Computed values

unsaturated bond on a Ge atom bonded to three other Ge atoms, close to the interface of GeO2 on Ge(111), Ge side of interface 1, d = 1.0 Å; TASK (remark: one site in one model; the same calculation in HSE06 failed its lab check on Si and SiC); energy of the 0/-1 charge transition level above the valence-band maximum of germanium: 0.03 eV
Ge dangling bond back-bonded to two Ge and one O near the Al2O3/Ge(001) interface, 0.8 Å into the germanium from its upper (001) interface with Al2O3 (interface 1); HISS (remark: one site in one model; one charge is only metastable; the same calculation in HSE06 failed its lab check on Si and SiC); energy of the +1/0 charge transition level above the valence-band maximum of germanium: -0.29 eV